We ran optB88-vdW//rev-vdW-DF2 on Ru(cyclo[C(CHCH3)CHCHCHCH]) adsorbed on Al-terminated RuAl(100) (remark: the same calculation in rev-vdW-DF2 missed its lab check) and found that its formation energy with Ru(s), CH4(g) and H2(g) as reference states is 6.44 eV.
We ran transition-state theory on rev-vdW-DF2//r2SCAN+rVV10 (no better than guessing on published processes) on the initial uptake of MoOCl4 after the inhibitor ethanol (100 Pa; a full layer wherever it stays) on clean Mo(110) surface versus an a-SiO2 surface with 4.1 OH groups per nm² (precursor at 10 Pa) (remark: this method missed its lab check on sticking probabilities; first steps on ideal surfaces, not a film's selectivity; one patch of a glass that a learned potential made; the slab has a lower form; this approach missed its lab check on selectivity; uptake on Mo(110) is rough) and found that its lg of the substrate-to-substrate uptake rate ratio, Mo(110) divided by SiO2, T = 250 °C is 2.3 and its lg of the substrate-to-substrate uptake rate ratio, Mo(110) divided by SiO2, T = 400 °C is 2.9.
When Mo3Pd surface alloy on Mo(110), confined to the top layer is calculated with GGA-PBEsol (remark: the added element's arrangement is assumed), the E_vac − EF is 4.67 eV.
When a N_O-C_Al pair in α-Al2O3 in #167 (charge -1, spin 1/2, about C1 symmetry, nucleus: Al with 6 O at 1.75 to 2.13 Å, 3.12 Å from the atom with the most spin) is calculated with HSE (remark: this charge is never the stable one), the atomic spin population (Voronoi partitioning) is 0.008 electrons, the spin-up minus spin-down s occupation in the atom's PAW sphere is 0.002 electrons, the integrated p spin density inside the atomic PAW sphere is 0.002 electrons and the integrated d spin density inside the atomic PAW sphere is 0.001 electrons.
When the reaction O-H* + Ru(PhEt)(Et-chd) → O-Ru(Et-chd)(PhEt·H)* (Ru(PhEt)(Et-chd) = (1-ethyl-1,4-cyclohexadiene)(ethylbenzene)ruthenium) on amorphous Ta2O5 with 4.7×10¹⁴ OH/cm² (1.27 nm² cell) is calculated with r2SCAN+rVV10 (remark: this method missed its lab check on barriers; a lower path may exist; one patch of a glass that a learned potential made; the slab has a lower form), the activation energy from the adsorbed state is 1.16 eV and the apparent activation energy relative to the separated reactants is -0.32 eV.
When the reaction RuO4 → RuO4* (between the inhibitors) at a full inhibitor layer of ethanethiol (bound by EtSH → C2H5S* + ½ H2; 6.3 per nm²) on clean Ru(0001) surface (1.57 nm² cell) is calculated with optB88-vdW//r2SCAN+rVV10 (remark: not checked against measurements; the inhibitors move aside, over an unknown barrier; the top may be a constrained point on the way into the layer), the apparent activation energy relative to the separated reactants is -0.35 eV.
We ran PBEsol + defect scattering theory on C_i in NiSi2 in #225 (remark: not checked against measurements; the real crystal may never be dilute in its defects) and found that its residual resistivity per atomic percent in the dilute limit is 21.0 μΩ cm per at.%.
We ran r²SCAN on Zn_Cu in Cu2O in #224 (charge +1) (remark: such values missed their lab check, which had only other elements) and found that its initial-state Cu 2p BE shift vs. pristine bulk (one atom, 2.9 Å from defect center) is 0.86 eV, its mean Cu 2p BE shift vs. defect-free bulk in the initial-state approximation (4 atoms 3.0 Å from the defect centre, lower-valued of 2 groups at this distance) is 0.54 eV, its initial-state ΔEB(Cu 2p) w.r.t. perfect crystal (avg. of 5 atoms at r = 3.0 Å from defect center, higher-valued of 2 site types at this r) is 0.81 eV and its Cu 2p core-electron binding energy shift ΔCEBE referenced to defect-free bulk (initial-state model, mean of 2 atoms at a distance of 3.1 Å from the defect centre) is 0.53 eV.
We ran r²SCAN on Rh_Al in CsCl-type AlNi (remark: not checked against measurements) and found that its trace of the relaxation volume tensor is 1.3 Å³, its formation energy sensitivity to equibiaxial tensile strain in the (001) plane, ∂E_form/∂ε is -10 meV/% and its strain derivative of the defect formation energy under uniaxial tension along [100] is -3 meV/%.
We ran DD-PBE0 on HSE06 geometries on Cr_i in diamond cubic Si in #227 (charge +1, spin 5/2, about Td symmetry, nucleus: Cr with 10 Si at 2.47 to 2.76 Å, part of the defect and with the most spin) and found that its atomic spin population (Voronoi partitioning) is 3.682 electrons.
When the band of the twist of CH2 bonded to C and Si (mixed with the rock of CH3 bonded to C; the higher in wavenumber of 2 such; one mode per cell) at the reacting site after the step O-H* + Si(nPr)Cl3 → O-Si(nPr)Cl2* + HCl on a-SiO2 surface at a coverage of 4.1 OH/nm² (1.5 nm² cell) is calculated with GGA-PBEsol (remark: not checked against measurements; one small patch, and a learned potential made the glass; the product may have lower forms; rough, from few k-points), the integrated IR absorption intensity per cell, summed over both in-plane polarisations is 2.7 km/mol.
We ran DD-PBE0 on V_O in amorphous In-Ga-O (In:Ga = 2:1 at. ratio) (remark: a learned potential made the glass; not checked against measurements; only 16 of 32 sites gave a value; in r2SCAN it would probably ionise first at most sites; a larger cell would probably lower r2SCAN's barrier at most sites) and found that its σ_sites of the minimum single-hop vacancy hopping barrier, q = 0 is 0.60 eV.
When chlorine replacing one molybdenum atom 2.4 Å beneath the silicon-terminated (10-11) face of hexagonal MoSi2 (Cl relaxes off the site) is calculated with rev-vdW-DF2 (remark: metastable, as a structure with a displaced host atom lies over 1 eV lower), the height of Cl relative to the top atomic plane of the clean surface is -2.51 Å, the off-center displacement of Cl is 0.89 Å, the shortest Cl–Si distance is 2.21 Å, the shortest Cl–Mo distance is 2.43 Å, the net charge on chlorine (Bader partitioning) is -0.85 e and the maximum relaxation distance of any host atom is 0.42 Å.
When an H atom (neighbours Ga at 1.65 Å (which has 3 O), In at 1.93 Å (4 O); nearest O at 2.46 and 2.48 Å) at an O vacancy holding one H (charge -1; as H on metal; the missing O was bonded to 2 In and 1 Ga; nearest metals In at 2.0 Å, In at 2.0 Å, In at 3.4 Å, In at 3.4 Å and In at 3.5 Å) in amorphous indium gallium oxide with an atomic In:Ga ratio of 3:1 is calculated with r²SCAN (remark: such values missed their lab check, which had only other elements; a learned potential made the glass; metals trap two of the electrons, and in HSE06 such forms are almost never as stable as charge +1), the ²H quadrupole coupling constant C_Q is 0.080 MHz and the quadrupolar asymmetry is 0.13.
When As2Cu4K in #166 (r2SCAN structure) is calculated with LAK + Boltzmann transport with a constant mean free path (remark: not checked against measurements), the transverse orbital magnetoresistance ratio averaged over three axes for field times mean free path of 100 T nm is 1.1 %, the transverse orbital magnetoresistance ratio averaged over three axes for field times mean free path of 1000 T nm is 42 %, the orbital magnetoresistance with field parallel to current (average of three axes, B times mean free path = 100 T nm) is 1.0 % and the orbital magnetoresistance with field parallel to current (average of three axes, B times mean free path = 1000 T nm) is 17 %.
We ran r2SCAN+rVV10 on the reaction Ru(tmm)(CO)3 → Ru(tmm)(CO)2* + CO* (Ru(tmm)(CO)3 = tricarbonyl(trimethylenemethane)ruthenium) at a full inhibitor layer of ethanol (bound by EtOH → C2H5O* + ½ H2; 4.7 per nm²), less one molecule per cell, on bare Cu(111) (1.48 nm² cell) (remark: the inhibitors move aside, over an unknown barrier) and found that its net Bader charge of the reacting Cu atom at the TS is 0.18 e, its net Bader charge of the reacting Ru atom at the TS is 0.62 e and its net Bader charge of the reacting C atom at the TS is 0.71 e.
We ran HSE on H_i in B1 MgO (in its lowest form at each charge) (remark: not checked against measurements) and found that its isotropic elastic dipole in charge state -1 with the Fermi level at the VBM (positive for lattice expansion) is 11.8 eV.
When the reaction Mo(NtBu)2(NMe2)2 → C12H29MoN4* + H* (by C-H scission; Mo(NtBu)2(NMe2)2 = bis(tert-butylimido)bis(dimethylamido)molybdenum) on clean W(110) surface (1.48 nm² cell) is calculated with r2SCAN+rVV10 (remark: not checked against measurements), the ΔE_rxn (separated reactants → adsorbed products, surface annealed) is -6.60 eV.
When the reaction N-H* + SiMe3(NEt2) → N-SiMe3* + HNEt2 (SiMe3(NEt2) = (diethylamino)trimethylsilane) on non-crystalline Si3N4 with 4.3 surface NH2 and 4.3 surface NH per square nanometer (1.16 nm² cell) is calculated with optB88-vdW//r2SCAN+rVV10 (remark: r2SCAN+rVV10 missed its lab check on barriers; its edge-sharing tetrahedra may be unusually reactive; one patch of a glass that a learned potential made; the slab has a lower form), the activation energy from the adsorbed state is 1.48 eV and the apparent activation energy relative to the separated reactants is 0.49 eV.
We ran CCSD(T)//ωB97X-D3(BJ) on the MnBr2 + O channel of gas-phase MnOBr2 dissociation (remark: not checked against measurements; some of this molecule's thresholds have a large triples correction; spin-contaminated) and found that its ΔE_diss(0 K) is 2.39 eV.
When the band of the Ge-H stretch of GeH bonded to three Ge (5 modes per cell) at the reacting site before the step Ge-H* + Hf(NEtMe)4 → Ge-Hf(NEtMe)3* + HNEtMe on Ge(100)-(2×1) with the dangling bond of each dimer atom saturated by H (1.3 nm² cell) is calculated with GGA-PBEsol (remark: not checked against measurements; rough, from few k-points), the integrated IR absorption intensity per cell, summed over both in-plane polarisations is 180 km/mol.
We ran rev-vdW-DF2//r2SCAN+rVV10 on the etch step *In + *OH + HI(g) → *In-I + H2O(g) (HI turning OH into H2O, with its I going to In) on OH-covered amorphous InGaZnO4 (6.9 nm⁻²) (1.16 nm² cell) (remark: not checked against measurements; a better way to the gas may need less; one patch of a glass that a learned potential made; the surface is metastable, as it has a lower form) and found that its E_des(product) is 0.47 eV.
When the conversion of [Cu(C2HO4)(H2O)2] to [Cu(C2O4)(H2O)]⁻ in water by H⁺ dissociation coupled with H2O elimination (ligand, in any protonation state: oxalate) is calculated with DLPNO-CCSD(T)/CBS//B3LYP-D4 plus ωB97M-V/SMD solvation with no outer waters and a literature proton hydration energy (remark: the same calculation in ωB97M-V/SMD missed its lab check; the method's mean absolute error on like measurements is 4.4 log units), the −log₁₀ Ka (T = 25 °C) is 1.9.
We ran rev-vdW-DF2 on the reaction TiHCl* → TiH* + Cl* on N/Ti-terminated TiN(100) and found that its length of the breaking Ti-Cl bond in the transition state is 3.84 Å, its absolute value of the transition-state imaginary frequency, frozen slab is 53 cm⁻¹, its q_Bader(ads) at the TS is -0.37 e and its zero-point energy correction to the forward activation energy is -0.02 eV.
When a V_O-F_O pair in monoclinic O2Zr (charge 0, spin 1/2, on the O site with 4 Zr at a mean 2.21 Å and the O site with 3 Zr at a mean 2.09 Å, about C1 symmetry, nucleus: Zr with 7 O at 2.04 to 2.29 Å, 5.81 Å from the atom with the most spin) is calculated with DD-PBE0 on HSE06 geometries, the atomic spin population (Voronoi partitioning) is 0.008 electrons.
We ran harmonic transition-state theory on RPBE//rev-vdW-DF2 on CH2C(O)CHCCHCH* + O* → CH2C(O)CHCCHC* + OH* on Rh(111) and found that its 200 °C forward rate constant per site at unit coverages, log10(k/s⁻¹) is -2.5, its 300 °C forward rate constant per site at unit coverages, log10(k/s⁻¹) is 0.3, its 400 °C forward rate constant per site at unit coverages, log10(k/s⁻¹) is 2.2 and its log10 of the reverse reaction rate per site in s⁻¹ at unit coverages and 300 °C is 3.1.
We ran harmonic transition-state theory on RPBE//rev-vdW-DF2 on the reaction SiBr3CH3* → SiBr2CH3* + Br* on Si-terminated TiSi(210) (axes b < c < a) (remark: the reactant is unbound in this method, so this means little) and found that its log10(k1/s⁻¹), forward step, T = 200 °C is 9.9, its log10(k1/s⁻¹), forward step, T = 300 °C is 10.4 and its log10(k1/s⁻¹), forward step, T = 400 °C is 10.7.
We ran r2SCAN with semicore states on an In atom (bonded to 6 O at 2.12 to 2.26 Å) in amorphous indium gallium oxide with an atomic In:Ga ratio of 1:5 (defect-free, quenched sample 2) (remark: such values missed their lab check, which had only other elements; a learned potential made the glass; the sign means little, as η is near 1) and found that its C_Q(¹¹⁵In) is -108 MHz.
When a pair of neutral Ti and Os atoms in vacuum (lowest electronic state found, relative to the separate atoms) is calculated with scalar-relativistic Hartree-Fock (remark: not checked against measurements), the V(r = 0.7 Å) is 672.0 eV, the V(r = 0.8 Å) is 383.2 eV and the V(r = 0.9 Å) is 223.7 eV.
We ran ωB97X-D3(BJ) on gaseous OBr2 (name: oxygen dibromide) and found that its Hirshfeld charge on O is -0.16 e and its Hirshfeld charge on each Br atom is 0.08 e.
We ran r2SCAN + a Boltzmann size-effect model on LuSi in #63 ((110) top surface, current in that plane and perpendicular to [001], single crystal with fully diffuse surfaces) (remark: not checked against measurements; its bulk resistivity comes from a calculation that missed its lab check) and found that its film resistivity ρ at t = 5 nm, T = 295 K is 58.4 μΩ·cm, its film resistivity ρ at t = 10 nm, T = 295 K is 46.6 μΩ·cm and its film resistivity ρ at t = 20 nm, T = 295 K is 40.3 μΩ·cm.
When the gas-phase reaction Al(N(CH3)2)2(iPr-amd) → Al(CH3CH(CH3)NC(CH2)NCH(CH3)CH3)(N(CH3)2) + HN(CH3)2 (iPr-amd: N,N'-diisopropylacetamidinate) is calculated with ωB97M-V//PBE0-D3(BJ) (remark: this method missed its lab check on main-group barriers; the saddle lies below the separated products), the Eyring activation enthalpy at 298 K (single step) is 171.4 kJ/mol.